DFT results

DFT-PBE gives a bismuth atom occupying a germanium lattice site (BiGe) in MgGeN2 [P3m1] (ε_biaxial = -0.5%, strain plane (0001) in the ordered-cell basis, doping level 1/9) (remark: doubtful: the moment doesn't fit the electron count, so bands are partly filled on this k-mesh) a net magnetic moment of the simulation cell (spin only) of 0.794 μB and a largest local magnetic moment (spin contribution) of 0.131 μB.

DFT-PBEsol predicts that the neutral indium vacancy (VIn) in MgInAlO4 [Imma] (simulation box of 28 atoms) has a net magnetic moment of the simulation cell (spin only) of 3 μB and a largest local magnetic moment (spin contribution) of 0.333 μB.